B2 C1 Ge1 Pb1 in Ima2, under 6 GPa by GGA-PBEsol (remark: doubtful) → DOS near EF (about ±0.2 eV) 0.158 states/eV per atom